{"compound": "Ta3Nb2Mo2P7", "space_group": "No. 156", "system": "neutral Mo vacancy (site 1 of 2), simulation box of 42 atoms", "method": "HSE06 hybrid DFT", "electronic density of states near the Fermi level (within about 0.4 eV) [states/eV per atom]": 0.238}